When Br8 K3 Mg1 Tl3 (R-3m, rhombohedral) is calculated with r²SCAN + spin-orbit coupling, the spin-orbit-induced spin splitting in the valence band is 0.00 meV, the valence-band spin-splitting strength αv is 0.00 eV Å, the spin-orbit-induced spin splitting in the conduction band is 0.00 meV and the conduction band spin splitting parameter αc is 0.00 eV Å.
We ran r²SCAN + spin-orbit coupling on F6 Ge1 Li1 Rb1 (P312, trigonal) and found that its spin-orbit-induced spin splitting in the valence band is 3 meV and its spin-orbit-induced spin splitting in the conduction band is 0.00 meV.
When H1 K1 O6 Si1 U1 (P21, monoclinic) is calculated with r²SCAN + spin-orbit coupling, the spin-orbit-induced spin splitting in the valence band is 0.00 meV and the spin-orbit-induced spin splitting in the conduction band is 0.00 meV.
When F6 Sc1 Tl3 (Fm-3m, cubic) is calculated with r²SCAN + spin-orbit coupling, the spin-orbit-induced spin splitting in the valence band is 0.00 meV, the valence-band spin-splitting strength αv is 0.00 eV Å, the spin-orbit-induced spin splitting in the conduction band is 0.00 meV and the conduction band spin splitting parameter αc is 0.00 eV Å.
We ran r²SCAN + spin-orbit coupling on Ag3 Cl1 Cr1 O4 (P4/nmm, tetragonal) and found that its spin-orbit-induced spin splitting in the valence band is 0.00 meV, its valence-band spin-splitting strength αv is 0.00 eV Å, its spin-orbit-induced spin splitting in the conduction band is 0.00 meV and its conduction band spin splitting parameter αc is 0.00 eV Å.
We ran r²SCAN + spin-orbit coupling on antiferroelectric NaCN (Pmmn, orthorhombic) and found that its spin-orbit-induced spin splitting in the valence band is 0.00 meV, its valence-band spin-splitting strength αv is 0.00 eV Å, its spin-orbit-induced spin splitting in the conduction band is 0.00 meV and its conduction band spin splitting parameter αc is 0.00 eV Å.
When Ag2CO2Br2 (C2/m) is calculated with r²SCAN + spin-orbit coupling, the spin-orbit-induced spin splitting in the valence band is 0.00 meV, the valence-band spin-splitting strength αv is 0.00 eV Å, the spin-orbit-induced spin splitting in the conduction band is 0.00 meV and the conduction band spin splitting parameter αc is 0.00 eV Å.
We ran r²SCAN + spin-orbit coupling on Br6 K2 Sn1 (P4/mnc, tetragonal) and found that its spin-orbit-induced spin splitting in the valence band is 0.00 meV, its valence-band spin-splitting strength αv is 0.00 eV Å, its spin-orbit-induced spin splitting in the conduction band is 0.00 meV and its conduction band spin splitting parameter αc is 0.00 eV Å.
We ran r²SCAN + spin-orbit coupling on ordered Sr0.5Ca0.5F2 (R-3m, rhombohedral) and found that its spin-orbit-induced spin splitting in the valence band is 0.00 meV, its valence-band spin-splitting strength αv is 0.00 eV Å, its spin-orbit-induced spin splitting in the conduction band is 0.00 meV and its conduction band spin splitting parameter αc is 0.00 eV Å.
We ran r²SCAN + spin-orbit coupling on KH2S4 (P1) and found that its spin-orbit-induced spin splitting in the valence band is 0.00 meV and its spin-orbit-induced spin splitting in the conduction band is 3 meV.
When C18H10O3S3 (P-1, triclinic) is calculated with r²SCAN + spin-orbit coupling, the spin-orbit-induced spin splitting in the valence band is 0.00 meV, the valence-band spin-splitting strength αv is 0.00 eV Å, the spin-orbit-induced spin splitting in the conduction band is 0.00 meV and the conduction band spin splitting parameter αc is 0.00 eV Å.
We ran r²SCAN + spin-orbit coupling on O6 Sn1 Te1 Zn1 (P-31c, trigonal) and found that its spin-orbit-induced spin splitting in the valence band is 0.00 meV, its valence-band spin-splitting strength αv is 0.00 eV Å, its spin-orbit-induced spin splitting in the conduction band is 0.00 meV and its conduction band spin splitting parameter αc is 0.00 eV Å.
When C11H13NO4 (P-1, triclinic) is calculated with r²SCAN + spin-orbit coupling, the spin-orbit-induced spin splitting in the valence band is 0.00 meV, the valence-band spin-splitting strength αv is 0.00 eV Å, the spin-orbit-induced spin splitting in the conduction band is 0.00 meV and the conduction band spin splitting parameter αc is 0.00 eV Å.
We ran r²SCAN + spin-orbit coupling on Ag2 Mo3 O16 Te3 (C2, monoclinic) and found that its spin-orbit-induced spin splitting in the valence band is 0.00 meV, its valence-band spin-splitting strength αv is 0.06 eV Å, its spin-orbit-induced spin splitting in the conduction band is 10 meV and its conduction band spin splitting parameter αc is 0.11 eV Å.
When In1 Si1 Te1 (R-3m, rhombohedral) is calculated with r²SCAN + spin-orbit coupling, the spin-orbit-induced spin splitting in the valence band is 0.00 meV, the valence-band spin-splitting strength αv is 0.00 eV Å, the spin-orbit-induced spin splitting in the conduction band is 0.00 meV and the conduction band spin splitting parameter αc is 0.00 eV Å.
When Cr1 O24 P6 Ti3 (R3, rhombohedral) is calculated with r²SCAN + spin-orbit coupling, the spin-orbit-induced spin splitting in the valence band is 1 meV and the spin-orbit-induced spin splitting in the conduction band is 0.00 meV.